surface reaction CO(ads) → C(ads) + O(ads) on Ni/Si-terminated NiSi(111) with 8.6 CO per nm² coadsorbed, surface cell area 1.16 nm² / harmonic transition-state theory on rev-vdW-DF2 (remark: this method missed its lab check on clean surfaces' barriers; the barrier may be far too high, as the path may not begin at the reactant's lowest pose; the surface itself rearranges; the layer rearranges into a higher form than its reference, and a lower one may exist) / log10 of the probability of reaction per impinging gas molecule at 300 °C, provided the layer does not block it -12.2
dissociation of Ti(CH<sub>3</sub>)Cl<sub>3</sub>* into TiCl<sub>3</sub>* and CH<sub>3</sub>* on the Al-terminated Al<sub>3</sub>Ti(110) slab precovered by C<sub>2</sub>H<sub>5</sub> at 5.7 per nm², surface cell area 1.4 nm² / harmonic transition-state theory on RPBE//rev-vdW-DF2 (remark: the program warned about an electronic state; the layer rearranges into a higher form than its reference, and a lower one may exist; a lower path may have been missed; only an estimate, as no saddle converged; may be too fast, as any rise to the separated fragments isn't counted) / log10 of the probability of reaction per impinging gas molecule at 300 °C, provided the layer does not block it -32.4
reaction Sc(acac)3* → Sc(CH3C(O)CHC(CH2)O)(acac)2* + H* on Al/Sc-terminated Al3Sc(111) precovered with 15.3 Al per nm², 2.03 nm² cell, acac: acetylacetonate / harmonic transition-state theory on rev-vdW-DF2 (remark: this method missed its lab check on clean surfaces' barriers; the surface itself rearranges; the layer rearranges into a higher form than its reference, and a lower one may exist; may be too fast, as any rise to the separated fragments isn't counted) / log10 of the reactive sticking probability at 300 °C 0.0
reaction Ru(cymene)(chd)* → Ru(cyclo[C(CH(CH3)2)CHCHC(CH2)CHCH])(chd)* + H* on Ru(0001) precovered with 5.0 O per nm², 1.59 nm² cell, chd: 1,3-cyclohexadiene, cymene: p-cymene / harmonic transition-state theory on r²SCAN+rVV10//rev-vdW-DF2 (remark: the same calculation in rev-vdW-DF2 missed its lab check on clean surfaces' barriers; any barrier to entering the layer is left out; may be too fast, as any rise to the separated fragments isn't counted) / log10 of the probability of reaction per impinging gas molecule at 300 °C, provided the layer does not block it 0.0
surface reaction Al(CH<sub>3</sub>)<sub>2</sub>Cl(ads) → Al(CH<sub>3</sub>)<sub>2</sub>(ads) + Cl(ads) on Al/Ir-terminated IrAl(110) initially covered with 9.8 F adatoms per nm², surface cell area 1.02 nm² / harmonic transition-state theory on optB88-vdW//rev-vdW-DF2 (remark: the same calculation in rev-vdW-DF2 missed its lab check on clean surfaces' barriers; the layer has a lower arrangement that the search missed; the saddle has no imaginary mode on a rigid slab; the surface itself rearranges; the layer rearranges into a higher form than its reference, and a lower one may exist; the search may have missed a lower arrangement of the layer; may include a further rebuilding of the surface; may be too fast, as any rise to the separated fragments isn't counted) / log10 of the probability of reaction per impinging gas molecule at 300 °C, provided the layer does not block it 0.0
surface reaction SiH<sub>2</sub>I<sub>2</sub>(ad) → SiHI<sub>2</sub>(ad) + H(ad) on the Si termination of C54-TiSi<sub>2</sub>(111) in the presence of 15.4 preadsorbed F atoms per nm², surface cell area 1.36 nm² / harmonic transition-state theory on optB88-vdW//rev-vdW-DF2 (remark: the same calculation in rev-vdW-DF2 missed its lab check on clean surfaces' barriers; the layer has a lower arrangement that the search missed; the surface itself rearranges; counts from the reactant's rearranged layer; the top may be too high, as its layer is in a higher form than the reactant's; may include a further rebuilding of the surface) / log10 of the probability of reaction per impinging gas molecule at 300 °C, provided the layer does not block it -9.7
MoOCl<sub>4</sub>* → MoOCl<sub>3</sub>* + Cl* on Mo(321) already carrying 16.2 × 10¹⁴ B adatoms/cm², surface cell area 1.11 nm² / harmonic transition-state theory on rev-vdW-DF2 (remark: this method missed its lab check on clean surfaces' barriers; the search may have missed a lower arrangement of the layer; may be too fast, as any rise to the separated fragments isn't counted) / log10 of the reactive sticking probability at 300 °C 0.0
reaction Ni(CH2CHCH2)(Cp)* → Ni(CH2CHCH2)* + (Cp)* on Ni-terminated δ-Ni2Si(100) (axes b < a < c) precovered with 5.7 CH3 per nm², surface cell area 1.05 nm² / harmonic transition-state theory on RPBE//rev-vdW-DF2 (remark: the layer rearranges into a higher form than its reference, and a lower one may exist; any barrier to entering the layer is left out; no saddle, and the path may rise further; may be too fast, as any rise to the separated fragments isn't counted) / log10 of the probability of reaction per impinging gas molecule at 300 °C, provided the layer does not block it -21.3
the reaction Al(N(CH3)2)3* → Al(N(CH3)2)2* + N(CH3)2* on Al-terminated θ-CuAl2(001) precovered with 15.9 Al per nm², 1.83 nm² cell / harmonic transition-state theory on RPBE//rev-vdW-DF2 (remark: the surface itself rearranges; may be too fast, as any rise to the separated fragments isn't counted) / log10 of the reactive sticking probability at 300 °C -1.0
the reaction Rh(EtCp)(cod)* → Rh(cod)* + (EtCp)* on Rh(111) precovered with 5.7 CO per nm², 1.57 nm² cell, cod: 1,5-cyclooctadiene / harmonic transition-state theory on r²SCAN+rVV10//rev-vdW-DF2 (remark: the same calculation in rev-vdW-DF2 missed its lab check on clean surfaces' barriers; any barrier to entering the layer is left out; the saddle is mainly another motion than the bond's breaking; the slab's lower magnetic state isn't used; may be too fast, as any rise to the separated fragments isn't counted) / log10 of the probability of reaction per impinging gas molecule at 300 °C, provided the layer does not block it 0.0
the reaction IrCl(CO)3* → Ir(CO)3* + Cl* on Ir(111) precovered with 7.8 Si per nm², 1.03 nm² cell / harmonic transition-state theory on RPBE//rev-vdW-DF2 (remark: the surface itself rearranges; may be too fast, as any rise to the separated fragments isn't counted) / log10 of the reactive sticking probability at 300 °C 0.0
reaction CoCp(CO)2* → Co(CO)2* + (Cp)* on Co/Si-terminated CoSi(100) precovered with 14.1 Si per nm², surface cell area 1.56 nm² / harmonic transition-state theory on RPBE//rev-vdW-DF2 (remark: the barrier may be too high, as the path starts above the reactants' lowest state; the surface itself rearranges; DFT didn't follow the whole path; may be too fast, as any rise to the separated fragments isn't counted) / log10 of the reactive sticking probability at 300 °C -10.4